Computed values

## TiGaSi (Cmcm), at 9 GPa
HSE results
density of states within about 0.2 eV of the Fermi energy: 0.316 states/eV per atom